According to r²SCAN, Au substituting for Zn (site 4 of 5) in Ba2Zn7Al (P-4m2) (14.3% Au) has a density of states within about 0.4 eV of the Fermi level of 0.552 states/eV per atom.
At the r²SCAN level, the TiGa (001) surface (I4_1/amd, no. 141) (9.6 Å thin film) shows a mean distance to the nearest neighbour of 2.603 Å, a distance between the film's outermost nuclei of 7.068 Å and a shortest distance between two atoms of 2.583 Å.
According to LDA, Mn2Ge (Fmmm, no. 69) has a net magnetic moment of 2.03 μB per atom.
According to PET-OMat-S (machine-learned potential), Nb2MoSiGe (Pmc21) has a bulk modulus of 188 GPa.
According to r²SCAN, neutral Mg on the Sn site (Mg_{Sn}) in MgIn2SnO6 (R3, no. 146) (simulation box of 40 atoms) has a net spin moment of the cell of 2 μB and a largest spin moment on one atom of 0.265 μB.
According to PBEsol+DMFT, Ta4Cr3C7 (R3, no. 146) has a largest lasting moment of a d shell in the paramagnet of 1.548 μB and a largest instantaneous moment of a d shell of 2.375 μB.
At the MACE-MPA-0 (machine-learned potential) level, a neutral vacant La site (Va_{La}) in double perovskite LiLa2RuO6 (vs. pure elements, 40 atoms/cell) (remark: not the ground state) shows a formation energy of 9.66 eV.
According to PBEsol, substitutional Ta on the Mo site (Ta_{Mo}) in SrMoO4 (P2_1/c, no. 14) (1-in-4 replacement) has a substitution energy of 0.56 eV.
According to HSE06, KNbO3 (R-3, no. 148) has a calculated band gap of 5.51 eV.
At the PBEsol level, the V2GaC MAX phase (11-20) surface (7.3 Å thin film) shows a work function of 3.82 eV.
At the r²SCAN+D3(BJ) level, substitutional Zn on the Cd site (Zn_{Cd}) in Ag2CdSnSe4 (Pm, no. 6) (1-in-4 replacement) (remark: doubtful: it includes the strain energy of another functional's geometry) shows a substitution energy of -0.29 eV.
At the HSE06 level, the K2NaNbSe4 (100) surface (I-42m, no. 121) (12.0 Å thin film) shows a mean distance to the nearest neighbour of 2.707 Å, a distance between the film's outermost nuclei of 10.81 Å and a shortest distance between two atoms of 2.392 Å.
According to r²SCAN, Ta3Si (I-4, no. 82) has a lattice constant a of 10.26 Å, a lattice constant c of 5.116 Å, a density of 14.09 g/cm³, a mean distance to the nearest neighbour of 2.583 Å and a shortest distance between two atoms of 2.578 Å. Experimentally, Ta3Si (PTi3 type, P42/n) has a density of 14.11 g/cm³.
According to PET-OMat-S (machine-learned potential), the (110) surface of AuInSn (F-43m) (9.3 Å film) has a surface energy of 0.42 J/m².
At the HSE06 level, Li3AgPb4Te4F4 (I-42m, no. 121) shows a density of 7.216 g/cm³, a mean distance to the nearest neighbour of 2.671 Å, a lattice constant a of 6.049 Å, a lattice constant c of 19.42 Å, a mean distance from Ag to its 8 nearest neighbours of 2.932 Å and a mean distance from Li to its 8 nearest neighbours of 2.905 Å.
At the HSE06 level, a neutral Tl vacancy in Tl2Hg3Se4 (C2/c) (36-atom cell, from the pure elements) (remark: doubtful: it includes the strain energy of another functional's geometry) shows a formation energy of 1.85 eV.